{"formula": "BeSnP2", "sg": "I-42d", "xc": "PET-OMAD-S (machine-learned potential)", "elastic constant C44 [GPa]": 56.32, "Poisson's ratio (Hill average)": 0.257, "longitudinal speed of sound in a polycrystal [km/s]": 5.779, "transverse speed of sound in a polycrystal [km/s]": 3.306, "elastic Debye temperature [K]": 406.1}
{"formula": "BaPdAgZn", "sg": "R3m", "xc": "MACE-MPA-0 (machine-learned potential)", "elastic constant C44 [GPa]": 12.47, "Poisson's ratio (Hill average)": 0.310, "longitudinal speed of sound in a polycrystal [km/s]": 3.040, "transverse speed of sound in a polycrystal [km/s]": 1.595, "elastic Debye temperature [K]": 180.2}
{"formula": "ordered Cd0.875Hg0.125Te", "sg": "P3m1", "xc": "PET-MAD-S 1.6 (machine-learned potential)", "elastic constant C44 [GPa]": 11.08, "Poisson's ratio (Hill average)": 0.342, "longitudinal speed of sound in a polycrystal [km/s]": 3.083, "transverse speed of sound in a polycrystal [km/s]": 1.509, "elastic Debye temperature [K]": 153.9}
{"formula": "Pt2PdAu3", "sg": "P-3m1", "xc": "PET-OMAD-S (machine-learned potential)", "elastic constant C44 [GPa]": 26.24, "highest zone-centre vibration of the computed cell [cm⁻¹]": 191.9, "energy of mixing from PtPd2 and PtAu2 in the P-3m1 structure [meV/atom]": -30.08, "Poisson's ratio (Hill average)": 0.404, "longitudinal speed of sound in a polycrystal [km/s]": 3.723, "transverse speed of sound in a polycrystal [km/s]": 1.494}
{"formula": "LiGaS2", "sg": "I-42d", "xc": "BEEF-vdW", "elastic constant C44 [GPa]": -9.91}
{"formula": "SrAgLaIn", "sg": "P4mm", "xc": "PET-MAD-S 1.6 (machine-learned potential)", "elastic constant C44 [GPa]": 20.21, "Poisson's ratio (Hill average)": 0.307, "longitudinal speed of sound in a polycrystal [km/s]": 3.096, "transverse speed of sound in a polycrystal [km/s]": 1.634, "elastic Debye temperature [K]": 174.3}
{"formula": "Rb2AuCl", "sg": "R-3m", "xc": "SevenNet-0+D3(BJ) (machine-learned potential)", "remark": "doubtful: it relaxed to a cell whose proportions differ from the given one's by over 8%", "elastic constant C44 [GPa]": 16.24, "Poisson's ratio (Hill average)": 0.266, "longitudinal speed of sound in a polycrystal [km/s]": 2.694, "transverse speed of sound in a polycrystal [km/s]": 1.522, "elastic Debye temperature [K]": 148.7}
{"formula": "CsPbSb", "sg": "P63mc", "xc": "PET-MAD-S 1.6+D3(BJ) (machine-learned potential)", "elastic constant C44 [GPa]": 16.06, "Poisson's ratio (Hill average)": 0.241, "longitudinal speed of sound in a polycrystal [km/s]": 2.475, "transverse speed of sound in a polycrystal [km/s]": 1.446, "elastic Debye temperature [K]": 136.7}